Computed values

compound  space group  system  theory  remark  result
Ti adatom on Ni(111)  -  -  transition-state theory on r²SCAN+rVV10 with RPBE's prefactor  this method missed its lab check on barriers  rate per path of hopping in the easiest direction (25 °C) 3e+10 s⁻¹; rate per path of hopping in the easiest direction (100 °C) 7.6e+10 s⁻¹
an interstitial N2 molecule in amorphous In-Ga-Zn oxide (In:Ga:Zn = 10:1:1)  -  at a site beside a void where it rests at charge 0 as an N2 molecule, with N bonded to Zn at 2.26 Å, and N bonded to no metal, Fermi level at the conduction band minimum, against N2 gas  HSE06 (relaxed in HSE06)  a learned potential made the glass; not checked against measurements; without dispersion; one site in one model  formation energy (charge 0) 0.76 eV
P segregated at the Σ5 (210)[001] symmetric tilt grain boundary in fcc Cu  -  solute on the roomiest Cu site, 0.86 nm² of boundary per solute atom  DFT (r2SCAN)  this method missed its lab check  segregation energy from a substitutional site in bulk Cu (negative if bound) -0.03 eV
gallium nitride (GaN)  -  Ga-P pair (Ga_i–P_N), charge +3, atom: Ga with 3 N at 1.96 to 1.98 Å, 1 P at 2.42 Å and 6 Ga at 2.43 to 2.62 Å, part of the defect  DFT (r2SCAN)  -  Bader charge of Ga (ground state) 1.44 e; change in the Bader charge of Ga (from the perfect crystal) -0.17 e
amorphous InGaZnO4 (cooled at 270 K/ps)  -  O atom (bonded to 1 In and 2 Ga at 1.83 to 2.07 Å), defect-free, quenched sample 5  r²SCAN with semicore states  such values missed their lab check; a learned potential made the glass  quadrupole coupling C_Q of ¹⁷O 4.53 MHz
gas-phase reaction SiF3(iPr-amd) → SiF3 + iPr-amd  -  iPr-amd: N,N'-diisopropylacetamidinato  a collision-limit estimate on PBE0-D3(BJ)  not checked against measurements  log10 of an upper bound on the high-pressure rate constant in s⁻¹ (200 °C) -29.1; log10 of an upper bound on the high-pressure rate constant in s⁻¹ (300 °C) -20.4; log10 of an upper bound on the high-pressure rate constant in s⁻¹ (400 °C) -14.4
ruthenium (Ru)  P63/mmc, no. 194  (0001)[1-100] shear at a constant hydrostatic pressure of 8 GPa, other stress components relaxed, stress and strain relative to the hydrostatic state  DFT (r2SCAN)  -  true shear stress (at 17.5% shear strain) 11.0 GPa
bare Si(100), with buckled dimers (p(2×2)) versus amorphous SiO2 with 4.1 OH per nm²  -  initial uptake of Ge2H6 with no inhibitor, precursor at 10 Pa  transition-state theory on HSE06-D3(BJ)//r²SCAN+rVV10 (no better than guessing on published processes)  r2SCAN+rVV10 missed its lab check on sticking probabilities; first steps on ideal surfaces, not a film's selectivity; one patch of a glass that a learned potential made; the slab has a lower form; this approach missed its lab check on selectivity  log10 of the uptake rate on bare Si over that on SiO2 (400 °C) 13.3; log10 of the uptake rate on bare Si over that on SiO2 (500 °C) 12.0; log10 of the uptake rate on bare Si over that on SiO2 (600 °C) 10.2